DFT results

At the PBEsol level, PbSiGe2 [R3m] shows a cell volume per atom of 26.0 Å³/atom. According to r2SCAN, the (010) face of ordered Mg₀.₂Cd₀.₄Zn₀.₄Te [Imm2, no. 44] (thickness t = 4.5 Å) has an ionization potential (IP) of 5.64 eV. At the PBEsol level, the (001) face of TaSTe [I-4m2, no. 119] (thickness t = 5.2 Å) shows a density of states within about 0.2 eV of the Fermi energy of 0.474 states/eV per atom. At the PET-MAD-S 1.6 (machine-learned potential) level, HfZr₂CN₂ [Imm2, no. 44] shows a compression modulus of 208 GPa. At the PW91 level, the (100) surface of HInO2 [Pmn21] (8.3 Å film) shows an electron affinity (EA) of 4.61 eV. According to MS2, Mo₂RuIrO₈ [P2/m, no. 10] (remark: doubtful: it includes the strain energy of another functional's geometry) has a ΔHf of -1.50 eV per atom. At the HSE06@PBE level, a freestanding sheet of ordered Hf₀.₅Zr₀.₅S₂ [C2/m, no. 12] (2-layer slab) shows an ionization potential (IP) of 6.89 eV. At the PBE level, the (100) surface of Ni2GeSi [Pmn21] (8.5 Å film) shows a surface energy of 1.62 J/m^2. According to r2SCAN, the (11-20) surface of PdNi [P-6m2] (9.3 Å film) has a work function of 4.47 eV. At the PET-OMAD-S (machine-learned potential) level, ordered Hf₀.₅Zr₀.₅SeTe [C2/m, no. 12] (remark: doubtful: it includes the strain energy of another functional's geometry) shows a ΔHf of -1.09 eV per atom. At the PBEsol level, K₄IrO₄ [I4/m, no. 87] shows a maximum local spin moment of 1.107 μ_B. At the HSE06@PBE level, a freestanding sheet of ordered In₀.₅Ga₀.₅S₀.₇₅Te₀.₂₅ [Cm, no. 8] (2-layer slab) shows an electron affinity (EA) of 4.07 eV. At the PET-OMAD-S (machine-learned potential) level, the (11-20) face of In₃PSb₂ [P3m1, no. 156] (thickness t = 8.9 Å) shows a surface energy of 0.41 J/m^2. According to LDA, Ni substituting for Li (6-fold site) in Li3N [P6/mmm] (1 in 24) (remark: doubtful: it includes the strain energy of another functional's geometry) has a substitution energy E_sub of 1.72 eV. According to PBEsol, the (110) face of tantalum metal [Im-3m, no. 229] (thickness t = 11.6 Å) has a work function of 4.84 eV. In the lab, it shows a work function of 4.8 eV (bcc, single crystal, (110) face, thermionic emission). According to PBEsol, a film, in (001) orientation, of hafnium dioxide (≈8 Å thick, Hf → V substitution at the outermost Hf sites) has a net magnetic moment μ of 0.13 μB per atom.